Computed values

compound; system; theory; remark; result
the reactant complex of the gas-phase oxidative addition PtCl2(CO) + PH3 → PtH(PH2)Cl2(CO); singlet; ωB97M-V//ωB97X-D3(BJ); not checked against measurements; relative enthalpy ΔH at 298 K (isolated reactants taken as zero) -193.4 kJ/mol
surface-hydroxylated bixbyite-structured In₂O₃(111) bearing 3.4 bridge-bonded OH per nm²; "surface In atom (bonded to 5 O, and to O of the adsorbate; 1.4 Å below the adsorbate-free surface's top heavy atom; one of 2 alike) beside the adsorbed product of the step OH* + CF3COOH → O2CCF3* + H2O, coverage 0.56 per nm²"; r²SCAN on r²SCAN+rVV10 geometries; the product may have lower forms; "Bader effective charge of indium in the ground state 1.96 e; net Bader charge of the core-ionized indium atom, core-hole charge included 2.40 e; spread of initial-state In 3d5/2 binding-energy shifts over like sites (maximum minus minimum) 0.25 eV"
Tc-doped 2H-MoS₂ (P63/mmc) with 4.17% of Mo sites substituted (7.7×10²⁰ cm⁻³); bulk layered crystal, periodic array of neutral dopants, at the undoped r2SCAN+rVV10 lattice, site symmetry mm2, no spin-orbit coupling; TASK on r²SCAN+rVV10 geometries; "not checked against measurements; another form is close in energy, and other methods may prefer it; other states lie between the host-like edges; the band edge that is followed isn't the host's outermost in this method"; calculated ΔEg on doping (host-like band edges) 0.037 eV
bare Ru(0001); "Ru atom (in C14H18Ru; bonded to H and 6 C, and to 3 Ru of the surface) of reacted Ru(EtCp)2 (rearranged), coverage 0.99 per nm²"; r²SCAN on r²SCAN+rVV10 geometries; other products may be lower; "Bader effective charge of ruthenium in the ground state 0.49 e; net Bader charge of the core-ionized ruthenium atom, core-hole charge included 0.15 e; increase in the adsorbate's Bader electron population with the core hole (an overestimate of the charge transfer) 1.04"